First-principles data

crystal; method; remark; segregation energy from its most stable site in bulk Ru (negative if bound) [eV]
grain-boundary diffusion of Cu along the (10-13)[1-210] symmetric tilt boundary of hcp Ru; r2SCAN meta-GGA; this method missed its lab check; -0.60